DFT results

crystal  symmetry  system  functional  remark  highest Γ-point phonon frequency [cm-1]  lab value
Ca2La2Ru  P4/mmm  -  PET-OMat-S (machine-learned potential)  without LO-TO splitting  192  -
Ga4NAs3  Pmm2, #25  using the Ga4NP3 cell parameters  PET-MAD-S 1.6 (machine-learned potential)  without LO-TO splitting  593  -
baddeleyite TiO2  -  -  r²SCAN  without LO-TO splitting  796  TiO2 (rutile, P42/mnm): highest zone-centre phonon 826 cm⁻¹ (B2g, highest Raman-active mode)
LiCu2Sb2  I4/mmm  -  GGA-PBEsol  without LO-TO splitting  194  -
Sn2BaTl2Te4  C2/m, #12  under uniaxial strain of +3% in the [010] direction  GGA-PBEsol  without LO-TO splitting  144  -
Lu2AlSi2  Immm  -  r²SCAN  without LO-TO splitting  394  -
Sn3STe2  Cm  -  PET-OMat-S (machine-learned potential)  without LO-TO splitting  182  -
ordered Si0.5Ge0.375Sn0.125  P3m1, #156  -  r²SCAN  without LO-TO splitting  464  -
AgWZr  P4/nmm, #129  -  HSE  without LO-TO splitting  215  -
Ba4O3  P-43m  +1.2% biaxial strain in the (111) plane  HSE  without LO-TO splitting  322  -
RuNi  R-3m  -  GGA-PBEsol  without LO-TO splitting  249  -
Al2In2NP3  Amm2, #38  using the In2Al2NAs3 cell parameters  PET-OMAD-S (machine-learned potential)  without LO-TO splitting  533  -